First-principles data

We ran HSE06 hybrid DFT on a neutral Nb vacancy (4-fold site) in Nb5Ga2Sb in I4/mcm (32-atom cell) and found that its density of states within about 0.4 eV of the Fermi energy is 0.351 states/eV per atom.
We ran MS-PBEl on orthorhombic Ti2Rh5Si in Pbam and found that its density of states within about 0.4 eV of the Fermi energy is 0.379 states/eV per atom.
When BaGe3 in I4/mmm is calculated with r²SCAN+SOC, the density of states within about 0.4 eV of the Fermi energy is 0.378 states/eV per atom.
We ran HSE06 hybrid DFT on C substituting for N in Ti4InGeN2 in P-6m2 (1 in 8) and found that its density of states within about 0.4 eV of the Fermi energy is 0.400 states/eV per atom.
When Ca2BiO4 in I41/amd is calculated with TASK, the density of states within about 0.4 eV of the Fermi energy is 0.353 states/eV per atom.
We ran r²SCAN+SOC on TiNb5Ta2C6 in Amm2 and found that its density of states within about 0.4 eV of the Fermi energy is 0.420 states/eV per atom.
We ran HSE06 hybrid DFT on YPd2Au8 in C2/m and found that its density of states within about 0.4 eV of the Fermi energy is 0.302 states/eV per atom.
We ran rMS-RPBEl on a neutral Hf-on-Co antisite in HfRh2Co in P4/mmm (32-atom cell) and found that its density of states within about 0.4 eV of the Fermi energy is 0.671 states/eV per atom, its degree of spin polarisation around EF is -33.23 %, its net magnetic moment of the simulation cell (spin only) is 14.45 μ_B and its largest atomic spin magnetic moment is 1.943 μ_B.
When a Ni atom occupying a Rh lattice site (site 3 of 3) in tetragonal Y4Rh3Pd in P4/mmm (substituted fraction x = 1/12) is calculated with HSE06 hybrid DFT, the density of states within about 0.4 eV of the Fermi energy is 0.454 states/eV per atom.
When a Sb atom occupying a Si lattice site (4-fold site) in orthorhombic Ca2Ni4AlSi3 in C222 (substituted fraction x = 1/9) is calculated with r2SCAN meta-GGA, the density of states within about 0.4 eV of the Fermi energy is 0.575 states/eV per atom.
We ran r2SCAN meta-GGA on YPt3P in Pm and found that its density of states within about 0.4 eV of the Fermi energy is 0.458 states/eV per atom.
When neutral antisite Ga on the Pd sublattice (9-fold site) in monoclinic Y3Pd4Ga4 in C2/m (simulation box of 33 atoms) is calculated with HSE06 hybrid DFT (remark: doubtful: the average over energy may be far from the value at the Fermi level itself, and can even change the other way), the density of states within about 0.4 eV of the Fermi energy is 0.428 states/eV per atom.
When a Zr atom occupying a Nb lattice site (3-fold site) in rhombohedral HfNb2WC3 in R3m (substituted fraction x = 1/14) is calculated with DFT (PBEsol), the density of states within about 0.4 eV of the Fermi energy is 0.376 states/eV per atom.
We ran r²SCAN+SOC on tetragonal PtPdSi in P4/nmm and found that its density of states within about 0.4 eV of the Fermi energy is 0.213 states/eV per atom.
We ran HSE06 hybrid DFT on Zn substituting for Ag in Pt2AgB in P21/m (1 in 8) and found that its density of states within about 0.4 eV of the Fermi energy is 0.192 states/eV per atom.
When neutral antisite Sb on the Ge sublattice in orthorhombic Zr5Ge2Sb in Fmmm (simulation box of 32 atoms) is calculated with HSE12, the density of states within about 0.4 eV of the Fermi energy is 0.574 states/eV per atom.